{"compound": "CaMg2Cd2", "space_group": "I4/mmm", "method": "LDA", "energy of formation [eV per atom]": -0.22}
{"compound": "Rb3BAs2", "space_group": "C2/c", "method": "r²SCAN", "lowest optical phonon at the zone centre (negative if imaginary) [cm⁻¹]": 43.27, "mean electronic relative permittivity": 4.197, "long-wavelength refractive index (mean over directions)": 2.049}
{"compound": "ScPdCuNi3", "space_group": "R3m", "method": "r²SCAN", "calculated band gap [eV]": 0.00}
{"compound": "BaIrRhO6", "space_group": "P312", "system": "+1% uniaxial strain along [0001]", "method": "LDA", "calculated band gap [eV]": 0.00}
{"compound": "AuCoTe2", "space_group": "P6_3/mmc", "method": "HSE", "volume [Å³ per atom]": 24.6}
{"compound": "SnSi7", "space_group": "Cm", "method": "HSE", "calculated smallest direct gap [eV]": 1.088}
{"compound": "CsAgPdO2", "space_group": "C2/m", "method": "GGA-PBEsol", "mean distance from the Ag site to its 4 nearest neighbours [Å]": 2.658}
{"compound": "Sr2Y3ScO8", "space_group": "Pmn2_1", "method": "r2SCAN+D3(BJ)-ATM", "hole mass (harmonic mean over directions) [m_e]": 2.684}